formula, system, functional, remark, "IS energy referenced to the separated reactants, neutral dangling bond and gas-phase HCl [eV]"
SiO2 layer on Si0.5Ge0.5(001) strained to match silicon in-plane, "Si dangling bond (backed by two Si and one Ge, a centre of the Pb family) near the interface, 0.9 Å into the Si0.5Ge0.5 from interface 1, total charge 0, reaction: Si• + HCl → Si-Cl + H", r²SCAN+rVV10, "one path at one site in one model; the released atom ends up bonded, not free; not checked against measurements", 0.07